First-principles data

formula, case, method, intrinsic atomic orbital charge on Sn [e], intrinsic atomic orbital charge on the Cl ligand [e], mean intrinsic atomic orbital charge per hydroxide ligand [e], intrinsic atomic orbital charge on the water ligand [e], intrinsic atomic orbital charge on the most positive H [e]
aqueous [SnCl(OH)4(H2O)]⁻, "octahedral, singlet", ωB97M-V/SMD//B3LYP-D4 with no outer waters, 1.83, -0.57, -0.60, 0.14, 0.431